Calculated properties

crystal  space group  case  method  remark  result  experiment
Mg2AsI  R3m  -  MACE-MPA-0 (machine-learned potential)  -  lowest optical phonon at the zone centre (negative if imaginary) 50.79 cm⁻¹  -
InLaSeTe  R3m  -  MACE-MPA-0 (machine-learned potential)  -  lowest optical phonon at the zone centre (negative if imaginary) 48.03 cm⁻¹  -
Na3Cl2Br  P-6m2  -  PBE  -  lowest optical phonon at the zone centre (negative if imaginary) 53.55 cm⁻¹  -
Ge5C3  P3m1  -  GFN1-xTB (tight binding)  -  lowest optical phonon at the zone centre (negative if imaginary) 47.12 cm⁻¹  -
rosiaite-type NiSb2O6  P-31m  -  r²SCAN+rVV10  -  lowest optical phonon at the zone centre (negative if imaginary) 110.2 cm⁻¹  -
CuAu-ordered InGaSb2  P-4m2  +2% uniaxial strain along [110], other dimensions held  PBEsol  -  lowest optical phonon at the zone centre (negative if imaginary) 43.12 cm⁻¹  -
1T-NbSe2  -  -  LDA  -  lowest optical phonon at the zone centre (negative if imaginary) 153.7 cm⁻¹  -
Cd2HgSeTe2  P3m1  -  PBEsol  -  lowest optical phonon at the zone centre (negative if imaginary) 22.36 cm⁻¹  -
coesite (SiO2)  -  -4.5% biaxial strain in the (001) plane, other dimensions held  PBEsol  -  lowest optical phonon at the zone centre (negative if imaginary) 76.98 cm⁻¹  -
rutile TiO2  -  -2.4% biaxial strain in the (100) plane  PBEsol  -  lowest optical phonon at the zone centre (negative if imaginary) 115.3 cm⁻¹; mean electronic relative permittivity 7.833; long-wavelength refractive index (mean over directions) 2.799  unstrained TiO2 (rutile, P42/mnm): electronic permittivity = 7.37 (weighted mean over directions), refractive index = 2.71 (pigment)
SnSi3  Fmm2  +1% uniaxial strain along [001]  PBEsol  -  lowest optical phonon at the zone centre (negative if imaginary) 89.36 cm⁻¹  -
CaPb2AsBi  P3m1  -  PET-OMAD-S (machine-learned potential)  -  lowest optical phonon at the zone centre (negative if imaginary) 43.15 cm⁻¹  -
TiSiN2O  Cc  +2.4% biaxial strain in the (001) plane, other dimensions held  MACE-MPA-0+D3(BJ) (machine-learned potential)  doubtful: it relaxed to a cell whose proportions differ from the given one's by over 8%  lowest optical phonon at the zone centre (negative if imaginary) 135.5 cm⁻¹  -
cubic BaF2  -  -  WC  -  lowest optical phonon at the zone centre (negative if imaginary) 182.6 cm⁻¹  -
tungsten titanium oxide WTiO4  Cmmm  -  PET-MAD-S 1.6 (machine-learned potential)  -  lowest optical phonon at the zone centre (negative if imaginary) 109.2 cm⁻¹  -
cadmium mercury chloride CdHgCl4  P-4m2  -  PBE+D3(BJ)  -  lowest optical phonon at the zone centre (negative if imaginary) 10.19 cm⁻¹; mean electronic relative permittivity 4.170  -
NbWAl10  R-3  -  PET-OMAD-S (machine-learned potential)  -  lowest optical phonon at the zone centre (negative if imaginary) 129.1 cm⁻¹  -
bismuth ruthenium oxide BiRuO3  R3c  -  PBEsol  -  lowest optical phonon at the zone centre (negative if imaginary) 85.84 cm⁻¹  -
hafnium vanadium oxide HfVO4  R-3m  -  MACE-MPA-0 (machine-learned potential)  -  lowest optical phonon at the zone centre (negative if imaginary) 94.81 cm⁻¹  -
CuZnO2  P3m1  -  SevenNet-l3i5 (machine-learned potential)  -  lowest optical phonon at the zone centre (negative if imaginary) 64.55 cm⁻¹  -
tin oxide SnO  Pmn21  -  PBE+D3(BJ)  -  lowest optical phonon at the zone centre (negative if imaginary) 95.77 cm⁻¹; mean electronic relative permittivity 7.470; long-wavelength refractive index (mean over directions) 2.733  SnO (P4/nmm): refractive index = 2.78 (at 589 nm)
Rb2Ge2Cl3I3  Pmmm  -  rev-vdW-DF2  -  lowest optical phonon at the zone centre (negative if imaginary) -147.8 cm⁻¹  -
GePN3  Amm2  -  PBE+D3(BJ)  -  lowest optical phonon at the zone centre (negative if imaginary) -79.95 cm⁻¹  -
cadmium mercury sulfide CdHgS2  P-4m2  -  Stillinger-Weber (force field)  -  lowest optical phonon at the zone centre (negative if imaginary) 102.5 cm⁻¹  -